First-principles data

Task: estimate the r²SCAN result for LiAgIn2SeS3 (P1).
Answer: electron effective mass m* 0.21 m_0

Task: estimate the rev-vdW-DF2 result for strontium lead telluride (Sr3PbTe4) (Pmmm) (remark: doubtful).
Answer: direction-averaged hole mass m_h (harmonic mean) 0.211 m_0